{"formula": "orthorhombic SrHfO3 (010) on top of orthorhombic BaTiO3 (100)", "xc": "r2SCAN+rVV10 with HSE06 band edges", "valence band offset ΔEv (positive if lower in BaTiO3) [eV]": -0.354, "conduction band offset ΔEc (positive if lower in BaTiO3) [eV]": 1.87}
{"formula": "monoclinic Li3TaO4 (001) on top of rhombohedral LiRhO2 (10-14)", "xc": "r2SCAN+rVV10 with HSE06 band edges", "valence band offset ΔEv (positive if lower in LiRhO2) [eV]": -1.90, "conduction band offset ΔEc (positive if lower in LiRhO2) [eV]": 0.878}
{"formula": "cubic MgS (100) on top of rhombohedral GeTe (11-20)", "xc": "r2SCAN+rVV10 with HSE06 band edges", "valence band offset ΔEv (positive if lower in GeTe) [eV]": -1.33, "conduction band offset ΔEc (positive if lower in GeTe) [eV]": 1.80}
{"formula": "antifluorite K2S (110) on top of orthorhombic Rb2PtS2 (001)", "xc": "r2SCAN+rVV10 with HSE06 band edges", "valence band offset ΔEv (positive if lower in Rb2PtS2) [eV]": -1.53, "conduction band offset ΔEc (positive if lower in Rb2PtS2) [eV]": -0.583}
{"formula": "Pnma NaMgF3(001) on Pnma K2SO4(001)", "xc": "r2SCAN+rVV10 with HSE06 band edges", "valence band offset ΔEv (positive if lower in K2SO4) [eV]": -1.87, "conduction band offset ΔEc (positive if lower in K2SO4) [eV]": 0.161}
{"formula": "cubic SrTiO3 (110) on top of spinel MgSc2S4 (110), lattice match 2", "xc": "r2SCAN+rVV10 with HSE06 band edges", "valence band offset ΔEv (positive if lower in MgSc2S4) [eV]": -0.154, "conduction band offset ΔEc (positive if lower in MgSc2S4) [eV]": 0.573}
{"formula": "rhombohedral Al2O3 (0001) on top of trigonal La2O2S (0001)", "xc": "r2SCAN+rVV10 with HSE06 band edges", "valence band offset ΔEv (positive if lower in La2O2S) [eV]": -1.07, "conduction band offset ΔEc (positive if lower in La2O2S) [eV]": 3.05}
{"formula": "P42/mnm MgF2(110) on F-43m ZnS(110)", "xc": "r2SCAN+rVV10 with HSE06 band edges", "valence band offset ΔEv (positive if lower in ZnS) [eV]": -4.68, "conduction band offset ΔEc (positive if lower in ZnS) [eV]": 1.55}
{"formula": "cubic NaF (100) on top of β-Ag2MoO4 (110)", "xc": "r2SCAN+rVV10 with HSE06 band edges", "valence band offset ΔEv (positive if lower in Ag2MoO4) [eV]": -2.07, "conduction band offset ΔEc (positive if lower in Ag2MoO4) [eV]": 3.27}
{"formula": "tetragonal Bi2OS2 (001) on top of cubic MgSe (100)", "xc": "r2SCAN+rVV10 with HSE06 band edges", "valence band offset ΔEv (positive if lower in MgSe) [eV]": -0.160, "conduction band offset ΔEc (positive if lower in MgSe) [eV]": -1.76}
{"formula": "Fm-3m Ar(100) on P212121 BaGeO3(001)", "xc": "r2SCAN+rVV10 with HSE06 band edges", "valence band offset ΔEv (positive if lower in BaGeO3) [eV]": -4.40, "conduction band offset ΔEc (positive if lower in BaGeO3) [eV]": 0.511}
{"formula": "rock-salt MgO (100) on top of pyrite-type RuSe2 (100)", "xc": "r2SCAN+rVV10 with HSE06 band edges", "valence band offset ΔEv (positive if lower in RuSe2) [eV]": -0.719, "conduction band offset ΔEc (positive if lower in RuSe2) [eV]": 4.75}
{"formula": "trigonal La2O3 (0001) on top of orthorhombic Ca2SnO4 (010)", "xc": "r2SCAN+rVV10 with HSE06 band edges", "valence band offset ΔEv (positive if lower in Ca2SnO4) [eV]": 0.188, "conduction band offset ΔEc (positive if lower in Ca2SnO4) [eV]": 0.987}
{"formula": "cubic CeO2 (110) on top of cubic SiGe (110)", "xc": "r2SCAN+rVV10 with HSE06 band edges", "valence band offset ΔEv (positive if lower in SiGe) [eV]": -2.59, "conduction band offset ΔEc (positive if lower in SiGe) [eV]": -0.124}
{"formula": "cubic Sc2O3 (100) on top of rhombohedral Al2O3 (01-12)", "xc": "r2SCAN+rVV10 with HSE06 band edges", "valence band offset ΔEv (positive if lower in Al2O3) [eV]": 0.839, "conduction band offset ΔEc (positive if lower in Al2O3) [eV]": -1.67}
{"formula": "rhombohedral CdCl2 (0001) on top of hexagonal InGaO3 (0001)", "xc": "r2SCAN+rVV10 with HSE06 band edges", "valence band offset ΔEv (positive if lower in InGaO3) [eV]": -0.916, "conduction band offset ΔEc (positive if lower in InGaO3) [eV]": 0.649}
{"formula": "cubic RbBr (110) on top of orthorhombic Ca2SnO4 (101)", "xc": "r2SCAN+rVV10 with HSE06 band edges", "valence band offset ΔEv (positive if lower in Ca2SnO4) [eV]": -0.203, "conduction band offset ΔEc (positive if lower in Ca2SnO4) [eV]": 0.683}
{"formula": "F-43m InP(110) on Pnnm RuSb2(010)", "xc": "r2SCAN+rVV10 with HSE06 band edges", "valence band offset ΔEv (positive if lower in RuSb2) [eV]": -0.231, "conduction band offset ΔEc (positive if lower in RuSb2) [eV]": 0.629}
{"formula": "cubic NaBr (100) on top of tetragonal MgSiAs2 (101), lattice match 2", "xc": "r2SCAN+rVV10 with HSE06 band edges", "valence band offset ΔEv (positive if lower in MgSiAs2) [eV]": -2.68, "conduction band offset ΔEc (positive if lower in MgSiAs2) [eV]": 0.898}
{"formula": "cubic BaO (100) on top of rhombohedral CaCN2 (01-12)", "xc": "r2SCAN+rVV10 with HSE06 band edges", "valence band offset ΔEv (positive if lower in CaCN2) [eV]": 0.714, "conduction band offset ΔEc (positive if lower in CaCN2) [eV]": -0.914}
{"formula": "rhombohedral Bi2Se3 (0001) on top of rhombohedral ZnGeO3 (0001)", "xc": "r2SCAN+rVV10 with HSE06 band edges", "valence band offset ΔEv (positive if lower in ZnGeO3) [eV]": 1.13, "conduction band offset ΔEc (positive if lower in ZnGeO3) [eV]": -3.11}
{"formula": "cubic KMgF3 (100) on top of orthorhombic perovskite NaMgF3 (101)", "xc": "r2SCAN+rVV10 with HSE06 band edges", "valence band offset ΔEv (positive if lower in NaMgF3) [eV]": -0.119, "conduction band offset ΔEc (positive if lower in NaMgF3) [eV]": 0.0691}
{"formula": "cubic AlP (110) on top of rhombohedral Y6WO12 (01-12), lattice match 2", "xc": "r2SCAN+rVV10 with HSE06 band edges", "valence band offset ΔEv (positive if lower in Y6WO12) [eV]": 1.49, "conduction band offset ΔEc (positive if lower in Y6WO12) [eV]": -0.665}
{"formula": "rock-salt MgO (100) on top of rhombohedral AgInO2 (01-12)", "xc": "r2SCAN+rVV10 with HSE06 band edges", "valence band offset ΔEv (positive if lower in AgInO2) [eV]": -0.833, "conduction band offset ΔEc (positive if lower in AgInO2) [eV]": 4.24}
{"formula": "Fm-3m NaF(100) on Fm-3m Li2S(110)", "xc": "r2SCAN+rVV10 with HSE06 band edges", "valence band offset ΔEv (positive if lower in Li2S) [eV]": -4.00, "conduction band offset ΔEc (positive if lower in Li2S) [eV]": 0.510}
{"formula": "monoclinic Al2O3 (100) on top of cubic SiGe (110), lattice match 2", "xc": "r2SCAN+rVV10 with HSE06 band edges", "valence band offset ΔEv (positive if lower in SiGe) [eV]": -3.02, "conduction band offset ΔEc (positive if lower in SiGe) [eV]": 2.61}
{"formula": "cubic BaF2 (111) on top of orthorhombic AlGaN2 (100) [wurtzite (11-20)]", "xc": "r2SCAN+rVV10 with HSE06 band edges", "valence band offset ΔEv (positive if lower in AlGaN2) [eV]": -4.58, "conduction band offset ΔEc (positive if lower in AlGaN2) [eV]": -0.132}
{"formula": "cubic KBr (100) on top of cubic BaSnO3 (100)", "xc": "r2SCAN+rVV10 with HSE06 band edges", "valence band offset ΔEv (positive if lower in BaSnO3) [eV]": -0.292, "conduction band offset ΔEc (positive if lower in BaSnO3) [eV]": 2.64}
{"formula": "P21/c TaON(100) on P63mc CdSe(11-20)", "xc": "r2SCAN+rVV10 with HSE06 band edges", "valence band offset ΔEv (positive if lower in CdSe) [eV]": -1.27, "conduction band offset ΔEc (positive if lower in CdSe) [eV]": 0.346}
{"formula": "tetragonal MnO2 (100) on top of tetragonal HfO2 (100)", "xc": "r2SCAN+rVV10 with HSE06 band edges", "valence band offset ΔEv (positive if lower in HfO2) [eV]": 0.524, "conduction band offset ΔEc (positive if lower in HfO2) [eV]": -4.01}
{"formula": "orthorhombic GeAsSe (001) on top of cubic CaO (100)", "xc": "r2SCAN+rVV10 with HSE06 band edges", "valence band offset ΔEv (positive if lower in CaO) [eV]": -0.360, "conduction band offset ΔEc (positive if lower in CaO) [eV]": -3.39}
{"formula": "fluorite CaF2 (110) on top of orthorhombic Bi2S3 (100)", "xc": "r2SCAN+rVV10 with HSE06 band edges", "valence band offset ΔEv (positive if lower in Bi2S3) [eV]": -3.56, "conduction band offset ΔEc (positive if lower in Bi2S3) [eV]": 4.31}